Relaxed structures from a DFT study of Sb on Si's site near the interface of SiO2 on Si(001) (model 3)

They can include metastable forms and reference structures, such as a clean host or a free molecule. Learned potentials proposed many of the starting structures, and made any amorphous part.

A periodic cell (H6O69SbSi132, net moment 1 μB), relaxed in r2SCAN:
208
Lattice="10.8886 0 0 0 10.8886 0 0.5359 0.1607 30.0152" pbc="T T T"
O 2.547 8.182 0.14
O 8.277 2.703 0.293
Si 3.439 9.518 0.436
Si 4.387 4.152 0.591
Si 1.473 7.05 0.657
Si 1.26 1.372 0.779
Si 7.184 1.571 0.79
Si 9.414 3.752 0.843
Si 7.553 7.333 0.783
O 4.961 9.037 0.805
Si 9.154 9.127 0.761
Si 2.767 5.402 1.828
Si 8.353 5.492 2.006
Si 5.724 8.145 1.984
Si 2.688 0.092 2.1
Si 5.629 2.804 2.055
Si 10.912 8.21 2.063
Si 8.261 10.852 2.105
Si 10.885 2.642 2.227
Si 4.192 6.779 3.224
Si 1.476 4.091 3.347
Si 4.213 1.4 3.351
Si 6.954 4.168 3.412
Si 1.391 9.556 3.434
Si 9.588 1.263 3.541
Si 9.68 6.781 3.454
Si 6.871 9.556 3.472
Si 2.838 2.741 4.721
Si 5.529 5.492 4.716
Si 2.846 8.154 4.654
Si 5.523 0.043 4.779
Si 8.259 2.741 4.779
Si 0.161 5.431 4.776
Si 8.271 8.159 4.768
Si 0.089 10.857 4.871
Si 1.48 1.38 6.116
Si 6.894 1.396 6.136
Si 4.194 4.109 6.088
Si 9.661 4.073 6.118
Si 1.518 6.819 6.094
Si 6.893 6.82 6.114
Si 4.162 9.523 6.079
Si 9.609 9.497 6.174
Si 8.278 5.441 7.446
Si 11.009 2.719 7.489
Si 5.545 2.759 7.47
Si 2.853 5.461 7.473
Si 11.018 8.148 7.469
Si 5.537 8.192 7.463
Si 2.823 10.888 7.456
Si 8.258 10.905 7.49
Si 4.184 1.379 8.797
Si 1.492 4.083 8.825
Si 6.932 4.094 8.83
Si 4.207 6.823 8.846
Si 9.653 6.784 8.809
Si 1.468 9.528 8.825
Si 6.889 9.551 8.837
Si 9.639 1.362 8.853
Si 8.277 8.154 10.135
Si 2.859 2.729 10.185
Si 8.28 2.735 10.208
Si 11.012 5.425 10.171
Si 5.588 5.458 10.19
Si 2.832 8.189 10.195
Si 5.528 10.938 10.172
Si 11.007 10.878 10.196
Si 1.507 1.355 11.534
Si 4.238 4.089 11.548
Si 1.491 6.773 11.524
Si 6.957 6.813 11.548
Si 9.616 9.493 11.507
Si 4.181 9.59 11.54
Si 6.871 1.399 11.555
Si 9.668 4.087 11.561
Si 10.953 8.082 12.839
Si 5.575 8.223 12.824
Si 8.209 10.847 12.817
Si 11.05 2.709 12.877
Si 2.899 5.455 12.896
Si 8.318 5.452 12.935
Si 5.565 2.777 12.992
Si 2.842 10.925 12.96
Si 9.591 1.312 14.084
Si 1.425 9.428 14.133
Si 1.558 4.06 14.234
Si 4.274 6.892 14.208
Si 9.667 6.785 14.342
Si 6.888 9.524 14.258
Si 4.208 1.411 14.377
Si 6.971 4.156 14.359
Si 10.89 10.752 15.39
Si 2.812 8.175 15.527
Si 8.381 2.676 15.556
Si 11.103 5.386 15.613
Si 5.765 5.765 15.649
Si 8.277 8.202 15.636
Si 3.066 2.986 15.738
Si 5.583 10.903 15.672
O 1.094 0.885 16.069
Si 10.132 3.625 16.805
Si 7.264 1.138 16.93
Si 4.222 4.636 16.865
Si 1.795 6.565 16.903
Si 4.004 9.637 16.885
Si 9.415 9.759 16.914
Si 0.867 1.996 17.227
O 2.375 2.606 17.233
Si 6.923 7.133 17.231
O 3.016 5.607 17.434
O 8.351 10.902 17.441
H 3.102 10.564 17.624
O 5.004 3.991 18.138
O 6.724 1.961 18.232
H 9.758 3.986 18.186
O 1.087 7.217 18.217
O 9.995 8.993 18.244
Si 5.396 8.54 18.357
O 0.414 1.183 18.546
O 7.561 4.423 18.831
Si 6.305 3.387 18.869
O 9.567 6.419 18.908
Si 10.616 7.666 18.954
Si 7.991 5.988 19.069
O 6.02 9.813 19.214
O 4.779 7.516 19.492
Si 10.964 1.197 20.12
O 9.356 1.117 20.378
O 5.857 3.128 20.385
O 11.014 8.093 20.463
O 4.686 0.78 20.722
O 0.671 2.565 20.716
O 7.713 6.251 20.656
Si 5.678 10.397 20.694
O 0.723 10.735 20.756
O 3.265 2.936 20.982
Si 4.582 7.661 21.098
Si 4.729 2.324 21.215
O 7.062 10.898 21.339
O 3.064 7.234 21.449
Si 10.936 9.408 21.406
O 1.625 4.933 21.453
O 4.942 9.194 21.508
Si 8.625 0.265 21.559
Si 1.808 3.309 21.585
O 9.363 9.715 21.667
O 5.54 6.673 21.93
Si 7.013 6.051 22.105
Si 2.409 6.045 22.329
O 6.95 4.509 22.6
O 5.199 2.482 22.759
O 0.794 9.121 22.8
O 8.831 1.095 22.922
O 1.601 2.778 23.094
O 3.574 5.244 23.118
O 7.769 6.889 23.258
O 1.488 6.686 23.48
Si 6.197 3.458 23.588
H 2.026 3.237 23.827
Si 0.704 8.005 23.961
O 10.087 7.546 24.195
Si 8.164 1.214 24.384
O 7.231 2.533 24.408
Si 8.618 7.098 24.61
O 7.314 10.731 24.643
O 5.354 4.299 24.689
Si 3.977 5.137 24.676
O 2.739 4.297 25.323
O 4.175 6.607 25.325
O 1.3 8.602 25.324
O 9.368 1.418 25.442
O 8.665 5.714 25.462
O 8.012 8.286 25.518
O 5.522 8.927 25.648
Si 7.038 9.553 25.732
H 2.732 10.657 25.73
O 0.715 2.769 26.137
Si 4.622 7.771 26.363
Si 2.129 9.49 26.385
Si 10.131 2.233 26.603
Si 1.985 3.65 26.603
O 9.261 3.556 26.974
Si 8.867 5.13 26.959
O 3.318 8.525 26.967
O 7.281 10.256 27.17
O 5.543 1.849 27.409
O 3.054 2.701 27.358
O 5.008 4.495 27.377
O 1.555 4.868 27.566
O 5.469 7.071 27.568
O 1.148 10.003 27.566
O 10.052 5.985 27.689
O 10.348 1.188 27.827
O 7.491 5.33 27.776
Si 4.552 3.019 27.891
Si 5.943 5.614 28.102
Sb 5.882 11.014 28.321
Si 11.339 5.506 28.552
Si 11.056 10.815 28.567
O 9.995 9.77 29.218
O 1.156 6.712 29.358
H 7.726 7.256 29.382
O 7.163 0.964 29.492
O 4.513 3.146 29.514
O 10.847 4.362 29.572
O 5.716 5.463 29.711
O 1.003 0.468 29.836
H 2.477 2.494 29.923

A periodic cell (H6O69SbSi132, charge +1), relaxed in r2SCAN:
208
Lattice="10.8886 0 0 0 10.8886 0 0.5359 0.1607 30.0152" pbc="T T T"
O 2.571 8.23 0.118
O 8.313 2.691 0.264
Si 4.401 4.147 0.577
Si 1.494 7.038 0.629
Si 1.231 1.399 0.71
Si 9.165 9.12 0.738
Si 3.471 9.412 0.699
Si 7.215 1.571 0.777
Si 9.444 3.748 0.817
Si 7.591 7.308 0.767
O 4.995 9.006 0.915
Si 2.802 5.404 1.819
Si 5.673 2.821 2.036
Si 8.394 5.478 1.994
Si 0.044 8.203 2.028
Si 2.69 0.201 2.074
Si 5.819 8.076 2.064
Si 8.286 10.842 2.093
Si 10.904 2.643 2.215
Si 4.237 6.741 3.247
Si 4.284 1.415 3.346
Si 1.509 4.087 3.333
Si 7 4.162 3.409
Si 9.723 6.769 3.442
Si 1.441 9.533 3.386
Si 9.62 1.251 3.527
Si 6.934 9.546 3.496
Si 2.893 8.147 4.646
Si 2.873 2.737 4.711
Si 5.577 5.465 4.734
Si 5.561 0.029 4.781
Si 8.299 2.729 4.775
Si 0.197 5.42 4.77
Si 8.329 8.143 4.776
Si 0.146 10.856 4.842
Si 1.521 1.374 6.109
Si 6.932 1.389 6.133
Si 4.235 4.091 6.094
Si 9.695 4.065 6.115
Si 1.554 6.811 6.084
Si 6.935 6.812 6.118
Si 4.196 9.517 6.08
Si 9.673 9.486 6.162
Si 8.314 5.429 7.449
Si 0.154 2.711 7.483
Si 5.582 2.743 7.477
Si 2.888 5.453 7.466
Si 0.174 8.136 7.471
Si 5.573 8.183 7.461
Si 2.855 10.88 7.456
Si 8.306 10.896 7.475
Si 4.215 1.368 8.8
Si 1.524 4.077 8.82
Si 6.964 4.086 8.833
Si 4.24 6.816 8.845
Si 9.688 6.776 8.808
Si 1.502 9.521 8.828
Si 6.929 9.544 8.827
Si 9.672 1.356 8.85
Si 8.307 8.146 10.132
Si 2.887 2.723 10.183
Si 8.309 2.725 10.21
Si 11.042 5.416 10.17
Si 5.616 5.45 10.191
Si 2.864 8.18 10.197
Si 5.562 10.927 10.169
Si 11.036 10.871 10.196
Si 1.532 1.351 11.533
Si 4.262 4.084 11.549
Si 1.515 6.766 11.527
Si 6.982 6.809 11.547
Si 9.639 9.489 11.505
Si 4.211 9.583 11.54
Si 6.893 1.394 11.557
Si 9.694 4.082 11.562
Si 10.974 8.078 12.838
Si 5.598 8.216 12.828
Si 8.228 10.838 12.816
Si 11.074 2.703 12.878
Si 2.921 5.446 12.9
Si 8.34 5.447 12.934
Si 5.582 2.771 12.994
Si 2.867 10.92 12.96
Si 9.607 1.308 14.079
Si 1.445 9.426 14.132
Si 1.578 4.053 14.24
Si 4.292 6.887 14.211
Si 9.682 6.786 14.342
Si 6.906 9.52 14.262
Si 4.222 1.409 14.385
Si 6.986 4.154 14.356
Si 10.902 10.747 15.388
Si 8.395 2.672 15.548
Si 2.827 8.171 15.527
Si 11.118 5.387 15.606
Si 8.286 8.195 15.644
Si 5.778 5.757 15.653
Si 5.599 10.9 15.675
Si 3.07 2.973 15.76
O 1.095 0.891 16.065
Si 10.134 3.637 16.796
Si 7.279 1.141 16.933
Si 4.232 4.63 16.874
Si 1.805 6.562 16.906
Si 4.014 9.636 16.884
Si 9.426 9.758 16.915
Si 0.852 1.996 17.227
O 2.365 2.596 17.25
Si 6.926 7.132 17.241
O 3.029 5.607 17.435
O 8.364 10.902 17.441
H 3.107 10.569 17.61
O 5.022 3.998 18.147
O 6.748 1.974 18.231
H 9.748 4.004 18.17
O 1.091 7.209 18.217
O 10.007 8.992 18.244
Si 5.393 8.541 18.369
O 0.338 1.176 18.523
Si 6.322 3.392 18.881
O 7.572 4.434 18.866
O 9.569 6.425 18.93
Si 10.624 7.667 18.958
Si 7.993 6.002 19.092
O 6.009 9.817 19.226
O 4.767 7.52 19.502
Si 10.926 1.214 20.107
O 9.33 1.152 20.438
O 5.863 3.12 20.391
O 11.029 8.104 20.463
O 0.663 2.589 20.648
O 4.667 0.787 20.73
O 7.698 6.295 20.674
Si 5.657 10.402 20.703
O 0.702 10.757 20.739
O 3.258 2.959 20.961
Si 4.556 7.671 21.107
Si 4.714 2.335 21.208
O 1.598 4.952 21.386
Si 10.928 9.427 21.389
O 7.037 10.898 21.361
Si 1.787 3.331 21.532
O 3.03 7.263 21.454
O 4.919 9.201 21.517
Si 8.6 0.258 21.588
O 9.35 9.713 21.647
O 5.506 6.678 21.948
Si 6.992 6.084 22.118
Si 2.34 6.066 22.292
O 6.949 4.536 22.605
O 5.171 2.512 22.757
O 0.782 9.16 22.793
O 8.775 1.021 22.997
O 1.547 2.801 23.038
O 3.492 5.263 23.102
O 7.729 6.93 23.286
O 1.362 6.68 23.417
Si 6.173 3.489 23.576
H 2.01 3.218 23.771
Si 0.662 8.033 23.935
O 10.026 7.682 24.236
Si 8.088 1.216 24.436
O 7.191 2.56 24.417
Si 3.913 5.127 24.645
Si 8.575 7.166 24.633
O 5.323 4.35 24.661
O 7.199 10.779 24.787
O 2.718 4.22 25.284
O 1.332 8.579 25.289
O 4.029 6.576 25.355
O 9.285 1.42 25.505
O 8.681 5.773 25.472
O 7.925 8.317 25.574
O 5.408 8.869 25.572
H 2.735 10.658 25.715
Si 6.886 9.534 25.776
O 0.68 2.736 26.127
Si 4.53 7.742 26.352
Si 2.109 9.496 26.356
Si 10.09 2.249 26.619
Si 1.944 3.631 26.569
O 9.263 3.6 26.986
Si 8.86 5.173 26.96
O 3.275 8.542 27.009
O 6.973 10.128 27.296
O 5.454 1.79 27.42
O 2.999 2.71 27.385
O 5.007 4.457 27.363
O 1.512 4.884 27.489
O 5.407 7.051 27.545
O 1.1 10.028 27.509
O 10.025 6.023 27.734
O 7.47 5.357 27.758
O 10.314 1.222 27.865
Si 4.504 3.011 27.891
Si 5.919 5.607 28.071
Sb 5.753 0.166 28.461
Si 11.345 5.519 28.522
Si 11.034 10.824 28.538
O 9.984 9.772 29.197
O 1.215 6.712 29.314
H 7.698 7.251 29.383
O 7.175 0.958 29.48
O 4.508 3.127 29.519
O 10.896 4.372 29.565
O 5.7 5.461 29.684
O 1.024 0.437 29.805
H 2.441 2.514 29.846

A periodic cell (H6O69SbSi132, charge +1), relaxed in r2SCAN:
208
Lattice="10.8886 0 0 0 10.8886 0 0.5359 0.1607 30.0152" pbc="T T T"
O 2.521 8.246 0.134
O 8.278 2.691 0.271
Si 4.38 4.175 0.636
Si 1.454 7.045 0.647
Si 1.195 1.443 0.723
Si 7.564 7.343 0.74
Si 9.139 9.159 0.728
Si 9.41 3.763 0.813
Si 3.412 9.414 0.751
Si 7.181 1.591 0.863
O 4.943 9.049 0.892
Si 2.782 5.441 1.852
Si 8.367 5.512 1.982
Si 5.788 8.122 2.025
Si 10.9 8.234 2.031
Si 2.668 0.249 2.075
Si 5.654 2.863 2.097
Si 8.279 10.86 2.128
Si 10.866 2.672 2.233
Si 1.485 4.108 3.347
Si 4.228 6.785 3.252
Si 4.262 1.437 3.371
Si 6.995 4.206 3.436
Si 9.696 6.792 3.442
Si 1.421 9.565 3.384
Si 6.907 9.557 3.497
Si 9.603 1.276 3.556
Si 2.876 8.181 4.65
Si 2.849 2.759 4.728
Si 5.562 5.505 4.747
Si 5.545 0.045 4.791
Si 8.283 2.758 4.796
Si 0.174 5.446 4.776
Si 8.303 8.159 4.782
Si 0.135 10.879 4.857
Si 1.507 1.393 6.128
Si 6.914 1.409 6.142
Si 4.22 4.116 6.099
Si 9.684 4.088 6.131
Si 1.539 6.835 6.085
Si 6.92 6.836 6.138
Si 4.18 9.539 6.093
Si 9.654 9.503 6.165
Si 0.141 2.731 7.497
Si 5.564 2.764 7.483
Si 8.299 5.449 7.463
Si 2.873 5.475 7.471
Si 0.158 8.155 7.475
Si 5.556 8.206 7.475
Si 2.843 10.9 7.471
Si 8.292 10.915 7.481
Si 4.205 1.387 8.811
Si 1.515 4.095 8.828
Si 6.951 4.1 8.842
Si 9.678 6.793 8.817
Si 1.488 9.536 8.836
Si 6.917 9.563 8.837
Si 9.659 1.37 8.859
Si 4.226 6.831 8.854
Si 8.296 8.161 10.139
Si 5.553 0.055 10.179
Si 2.877 2.739 10.192
Si 8.297 2.739 10.218
Si 11.032 5.431 10.178
Si 5.604 5.464 10.199
Si 2.851 8.194 10.205
Si 11.023 10.884 10.204
Si 1.524 1.362 11.539
Si 1.507 6.777 11.535
Si 9.629 9.499 11.513
Si 4.203 9.595 11.546
Si 6.886 1.405 11.566
Si 4.254 4.095 11.558
Si 9.687 4.093 11.568
Si 6.975 6.819 11.553
Si 10.963 8.086 12.844
Si 5.593 8.227 12.832
Si 8.221 10.848 12.826
Si 11.065 2.711 12.884
Si 2.913 5.456 12.906
Si 8.333 5.457 12.94
Si 5.577 2.78 13.002
Si 2.858 10.93 12.965
Si 9.604 1.313 14.089
Si 1.436 9.433 14.133
Si 1.573 4.059 14.244
Si 4.29 6.892 14.212
Si 6.901 9.527 14.27
Si 4.218 1.413 14.389
Si 6.984 4.158 14.363
Si 9.677 6.789 14.351
Si 10.9 10.752 15.397
Si 2.819 8.173 15.52
Si 8.392 2.675 15.559
Si 11.111 5.383 15.615
Si 5.777 5.762 15.654
Si 8.285 8.202 15.651
Si 5.592 10.902 15.685
Si 3.071 2.98 15.759
O 1.098 0.894 16.067
Si 10.135 3.629 16.812
Si 7.275 1.143 16.941
Si 4.233 4.634 16.874
Si 1.805 6.563 16.899
Si 4.002 9.633 16.882
Si 9.425 9.761 16.927
Si 0.863 1.993 17.236
Si 6.926 7.132 17.243
O 2.372 2.601 17.25
O 3.028 5.611 17.432
O 8.361 10.905 17.451
H 3.098 10.559 17.62
O 5.02 4.002 18.149
O 6.746 1.976 18.239
H 9.747 3.995 18.187
O 1.094 7.218 18.207
O 10.004 8.995 18.259
Si 5.376 8.524 18.36
O 0.385 1.162 18.538
Si 6.316 3.395 18.887
O 7.566 4.438 18.882
O 9.575 6.419 18.915
Si 10.629 7.661 18.956
Si 7.998 6.005 19.092
O 5.982 9.805 19.216
O 4.758 7.497 19.492
Si 10.947 1.175 20.115
O 9.341 1.089 20.399
O 5.853 3.118 20.395
O 11.044 8.072 20.464
O 0.658 2.546 20.696
O 7.725 6.311 20.677
Si 5.648 10.371 20.702
O 4.682 0.772 20.76
O 0.719 10.72 20.754
O 3.258 2.925 21.002
Si 4.554 7.636 21.098
Si 4.726 2.322 21.23
O 7.047 10.831 21.344
O 1.591 4.909 21.435
Si 10.948 9.386 21.402
Si 8.607 0.202 21.548
O 3.037 7.208 21.455
O 4.904 9.17 21.51
Si 1.786 3.287 21.575
O 9.367 9.667 21.652
O 5.516 6.648 21.932
Si 7.012 6.087 22.116
Si 2.365 6.019 22.32
O 6.998 4.533 22.595
O 5.214 2.508 22.77
O 0.797 9.112 22.806
O 8.773 0.996 22.942
O 1.556 2.751 23.08
O 3.526 5.204 23.108
O 7.716 6.945 23.296
O 1.425 6.65 23.466
Si 6.223 3.493 23.573
H 2.046 3.145 23.808
Si 0.686 7.992 23.959
O 10.053 7.597 24.22
Si 8.14 1.208 24.39
O 7.245 2.555 24.414
Si 3.967 5.107 24.649
Si 8.581 7.163 24.636
O 5.394 4.357 24.669
O 7.242 10.807 24.852
O 2.809 4.187 25.328
O 4.057 6.565 25.329
O 1.312 8.562 25.324
O 9.389 1.427 25.402
O 8.631 5.77 25.483
O 7.998 8.348 25.576
O 5.472 8.809 25.575
H 2.752 10.618 25.712
Si 6.916 9.523 25.822
O 0.74 2.751 26.064
Si 4.57 7.706 26.356
Si 2.142 9.461 26.373
Si 10.167 2.255 26.539
Si 1.97 3.652 26.588
O 9.322 3.592 26.927
Si 8.857 5.153 26.954
O 3.304 8.492 27.002
O 6.92 10.111 27.341
O 5.041 4.307 27.429
O 2.915 2.717 27.499
O 1.478 4.918 27.458
O 5.424 6.943 27.519
O 1.147 9.999 27.544
O 5.215 1.58 27.617
Sb 7.122 1.136 27.719
O 9.997 6.027 27.735
O 10.348 1.206 27.784
O 7.476 5.238 27.783
Si 4.426 2.915 28.025
Si 5.92 5.511 28.086
Si 11.32 5.521 28.52
Si 11.066 10.83 28.525
O 9.964 9.831 29.187
O 1.183 6.702 29.333
H 7.693 7.261 29.354
O 10.862 4.359 29.547
O 4.427 3.145 29.634
O 7.025 0.936 29.651
O 5.705 5.438 29.705
O 1.01 0.482 29.799
H 2.366 2.592 29.876

A periodic cell (H6O69SbSi132, net moment 1 μB), relaxed in r2SCAN:
208
Lattice="10.8886 0 0 0 10.8886 0 0.5359 0.1607 30.0152" pbc="T T T"
O 2.734 8.068 0.124
O 8.256 2.848 0.32
Si 4.049 8.995 0.323
Si 4.364 4.135 0.642
Si 1.55 7.048 0.615
Si 1.175 1.465 0.731
Si 7.458 7.395 0.783
Si 9.116 9.152 0.76
Si 7.162 1.761 0.903
Si 9.399 3.889 0.887
O 3.66 10.466 0.897
Si 2.749 5.404 1.861
Si 5.551 8.141 1.931
Si 2.724 0.313 2.037
Si 8.314 5.601 2.035
Si 0.058 8.261 1.989
Si 8.205 0.016 2.071
Si 10.83 2.7 2.241
Si 5.596 2.903 2.186
Si 4.16 6.766 3.275
Si 1.442 9.649 3.326
Si 4.165 1.512 3.446
Si 1.433 4.126 3.373
Si 9.686 6.879 3.433
Si 6.752 9.604 3.378
Si 9.535 1.302 3.533
Si 6.963 4.263 3.473
Si 2.819 8.209 4.629
Si 8.214 8.242 4.705
Si 5.483 0.085 4.78
Si 2.786 2.827 4.792
Si 8.239 2.785 4.801
Si 0.121 5.494 4.774
Si 5.505 5.537 4.776
Si 0.096 10.897 4.809
Si 1.438 1.415 6.126
Si 6.865 1.431 6.138
Si 9.641 4.121 6.128
Si 4.17 4.163 6.14
Si 1.49 6.876 6.082
Si 6.884 6.892 6.114
Si 4.133 9.559 6.079
Si 9.586 9.552 6.122
Si 8.25 5.488 7.446
Si 10.973 8.191 7.447
Si 8.248 0.059 7.475
Si 5.515 2.783 7.487
Si 10.979 2.76 7.5
Si 2.822 5.526 7.487
Si 5.515 8.241 7.469
Si 2.789 10.92 7.457
Si 4.153 1.403 8.806
Si 1.47 4.123 8.828
Si 6.905 4.13 8.83
Si 9.629 6.821 8.807
Si 1.429 9.559 8.818
Si 6.877 9.593 8.832
Si 9.61 1.4 8.859
Si 4.186 6.87 8.857
Si 8.25 8.185 10.135
Si 5.506 0.077 10.176
Si 2.831 2.76 10.189
Si 8.248 2.768 10.213
Si 5.558 5.487 10.194
Si 10.984 5.457 10.173
Si 2.798 8.225 10.196
Si 10.976 10.908 10.198
Si 1.479 1.38 11.535
Si 1.466 6.798 11.527
Si 6.932 6.836 11.547
Si 9.589 9.518 11.511
Si 4.155 9.616 11.541
Si 6.843 1.426 11.562
Si 4.213 4.112 11.555
Si 9.643 4.113 11.564
Si 10.926 8.102 12.843
Si 5.546 8.24 12.823
Si 8.18 10.867 12.823
Si 11.019 2.727 12.88
Si 2.869 5.473 12.9
Si 8.29 5.472 12.937
Si 5.535 2.794 13.001
Si 2.814 10.947 12.963
Si 9.566 1.325 14.094
Si 1.401 9.446 14.136
Si 1.531 4.07 14.236
Si 4.25 6.904 14.209
Si 9.642 6.797 14.345
Si 6.86 9.535 14.259
Si 4.179 1.421 14.387
Si 6.947 4.167 14.361
Si 10.863 10.759 15.401
Si 2.788 8.186 15.526
Si 8.352 2.684 15.566
Si 11.072 5.388 15.614
Si 5.737 5.767 15.648
Si 8.247 8.209 15.639
Si 3.032 2.991 15.747
Si 5.552 10.903 15.68
O 1.066 0.886 16.087
Si 10.105 3.627 16.815
Si 7.233 1.138 16.934
Si 4.193 4.64 16.866
Si 1.768 6.57 16.892
Si 3.983 9.628 16.903
Si 9.386 9.76 16.924
Si 0.836 1.995 17.247
O 2.341 2.613 17.242
Si 6.901 7.123 17.228
O 2.991 5.617 17.429
O 8.324 10.906 17.446
H 3.083 10.553 17.645
O 4.968 3.992 18.142
O 6.678 1.95 18.235
H 9.732 3.99 18.195
O 1.06 7.226 18.201
O 9.96 8.988 18.255
Si 5.373 8.511 18.371
O 0.387 1.179 18.566
O 7.524 4.403 18.831
Si 6.261 3.375 18.876
O 9.543 6.403 18.886
Si 10.588 7.654 18.948
Si 7.97 5.966 19.058
O 6 9.775 19.235
O 4.768 7.472 19.5
Si 10.942 1.155 20.142
O 9.336 1.059 20.406
O 5.803 3.106 20.387
O 10.999 8.051 20.459
O 7.707 6.225 20.647
Si 5.666 10.341 20.724
O 4.683 0.731 20.757
O 0.643 2.513 20.762
O 0.71 10.686 20.758
O 3.237 2.865 21.056
Si 4.579 7.595 21.111
Si 4.716 2.277 21.248
Si 10.936 9.356 21.416
O 7.053 10.825 21.37
O 1.592 4.879 21.487
O 3.065 7.155 21.463
O 4.932 9.129 21.527
Si 8.616 0.197 21.586
Si 1.775 3.256 21.638
O 9.364 9.654 21.691
O 5.537 6.598 21.934
Si 7.021 5.992 22.098
Si 2.404 5.979 22.355
O 6.986 4.443 22.582
O 5.233 2.428 22.778
O 0.812 9.062 22.799
O 8.821 1.016 22.955
O 1.542 2.739 23.149
O 3.553 5.13 23.12
O 7.784 6.824 23.245
O 1.526 6.646 23.524
Si 6.238 3.409 23.594
H 2.002 3.165 23.878
Si 0.719 7.963 23.98
O 10.103 7.484 24.18
Si 8.173 1.151 24.421
O 7.261 2.489 24.438
Si 8.633 7.041 24.594
O 5.406 4.274 24.681
Si 4.004 5.066 24.667
O 7.287 10.697 24.709
O 4.183 6.552 25.262
O 1.272 8.591 25.346
O 9.41 1.363 25.449
O 2.827 4.205 25.393
O 8.68 5.659 25.456
O 8.017 8.233 25.481
O 5.534 8.821 25.752
Si 7.03 9.477 25.766
H 2.834 10.527 25.827
O 0.831 2.653 26.181
Si 4.63 7.629 26.4
Si 2.167 9.377 26.443
Si 10.213 2.17 26.592
Si 2.124 3.503 26.67
Si 8.979 5.088 26.941
O 9.362 3.508 26.951
O 3.28 8.31 26.988
O 7.396 10.129 27.191
O 3.211 2.525 27.361
O 5.367 4.054 27.467
O 5.449 6.749 27.501
O 10.237 5.929 27.561
O 1.193 9.926 27.628
O 1.696 4.676 27.697
O 10.373 1.133 27.835
O 5.505 1.361 27.89
O 7.659 5.303 27.85
Si 4.655 2.717 28.083
Si 6.066 5.379 28.105
Si 0.569 5.475 28.531
Si 11.085 10.765 28.584
Sb 6.613 10.873 28.781
O 5.224 9.467 28.876
O 9.957 9.766 29.205
O 1.283 6.714 29.283
H 7.716 7.281 29.369
O 10.835 4.475 29.624
O 4.414 3.087 29.654
O 5.766 5.343 29.714
H 2.212 2.607 29.776
O 0.981 0.431 29.885
